| Formula | Space group | Method | Result |
|---|---|---|---|
| V$_2$RbCs$_3$O$_7$ | C2/m | DFT-r2SCAN | m$_e$* along b 8.8 m_e; m$_e$* (4° from [101]) 9.0 m_e; electron effective mass at 22° from the c axis 11 m_e |
| In$_4$Au | Ccce | DFT-r2SCAN | DOS at the Fermi level (SOC included) 0.40 per eV per atom |
| Au$_4$La$_3$Si$_4$ | Immm | DFT-r2SCAN | per-atom electron population of the occupied La(5d) states 2.3; mean energy of the filled lanthanum 5d states measured from the Fermi level -2.87 eV; per-atom electron population of the occupied La(4f) states 0.2; mean energy of the filled lanthanum 4f states measured from the Fermi level -2.20 eV; per-atom electron population of the occupied Au(5d) states 9.5; mean energy of the filled gold 5d states measured from the Fermi level -5.12 eV |
| AuK$_2$At | P2$_1$/m | r2SCAN+rVV10 shifted to the HSE06 gap | long-wavelength limit of the optical refractive index n$_∞$ 2.34; optical permittivity ε$_{opt}$ 5.45; refractive index at 589 nm 2.75; birefringence Δn at long wavelengths 0.505; Δn at 589 nm 1.243; direct absorption edge (α = 1 μm⁻¹) 1.61 eV |